compound	system	theory	remark	mean energy of the minority-spin Ce f level in the conduction band (above the valence band edge) [eV]	bottom of the minority-spin Ce f level in the conduction band (above the valence band edge) [eV]	top of the minority-spin Ce f level in the conduction band (above the valence band edge) [eV]	filling of the minority-spin Ce f level in the conduction band [%]	share on Ce of the minority-spin Ce f level in the conduction band [%]
MgZnO2 in space group Pmc2₁ with 3.12% Ce substitution on the Mg sublattice, 6.6×10²⁰ cm⁻³	ordered alloy, periodic array of neutral dopants, at the undoped r2SCAN lattice, no spin-orbit coupling	TASK on r2SCAN geometries	not checked against measurements	5.89	5.50	6.70	0.0	82